At the HSE06 + transition-state theory with r²SCAN prefactors level, missing oxygen atom in a low-density amorphous InGaZnO4 network of 4.75 g/cm³ (168-atom sample no. 6) (remark: a learned potential made the glass; not checked against measurements) shows an Arrhenius activation energy of the defect diffusivity (q = +2, 100–400 °C) of 1.81 eV and a log10 of the frequency factor D0 for diffusion in cm²/s, charge +2, 100–400 °C of -0.1.